First-principles data

[r2SCAN] La₂Sc₂CSb₂ (space group #139): ε1 at 633 nm = 7.0, imaginary part of the relative permittivity at 633 nm = 8.0
[r2SCAN] LaNiPdSn₂ (space group #129): ε1 at 633 nm = -2.8, imaginary part of the relative permittivity at 633 nm = 14
[r2SCAN] HfZn₃ (space group #166): ε1 at 633 nm = -2.7, imaginary part of the relative permittivity at 633 nm = 18
[r2SCAN] Zn2Ga6Al3 (space group R-3m): ε1 at 633 nm = -57, imaginary part of the relative permittivity at 633 nm = 24
[r2SCAN] ZrCoP (space group Pnma): ε1 at 633 nm = 5.4, imaginary part of the relative permittivity at 633 nm = 24
[r2SCAN+rVV10] TlPdTe (space group #12): ε1 at 633 nm = 8.2, imaginary part of the relative permittivity at 633 nm = 19
[r2SCAN] Sr₄Cu₃Al (space group #25): ε1 at 633 nm = -6.2, imaginary part of the relative permittivity at 633 nm = 9.5
[r2SCAN] HfCu₂Zn₁₀ (space group #69): ε1 at 633 nm = -3.0, imaginary part of the relative permittivity at 633 nm = 19
[r2SCAN] YRh₂Si (space group #194): ε1 at 633 nm = -3.7, imaginary part of the relative permittivity at 633 nm = 21
[r2SCAN] NbAgZn₆ (space group #123): ε1 at 633 nm = 5.1, imaginary part of the relative permittivity at 633 nm = 22
[r2SCAN] BaSn₃ (space group #166): ε1 at 633 nm = -5.4, imaginary part of the relative permittivity at 633 nm = 21
[r2SCAN+rVV10] NbS₃ (space group #11): ε1 at 633 nm = 2.6, imaginary part of the relative permittivity at 633 nm = 5.2
[r2SCAN] Ni₃Te₄ (space group #12): ε1 at 633 nm = -11, imaginary part of the relative permittivity at 633 nm = 14
[r2SCAN+rVV10] Hf₄SiTe₅ (space group #12): ε1 at 633 nm = 6.3, imaginary part of the relative permittivity at 633 nm = 15
[r2SCAN] La₂Y₃S₄ (space group #12): ε1 at 633 nm = -6.2, imaginary part of the relative permittivity at 633 nm = 6.3
[r2SCAN] Ca₂ZnSn (space group #38): ε1 at 633 nm = -2.8, imaginary part of the relative permittivity at 633 nm = 10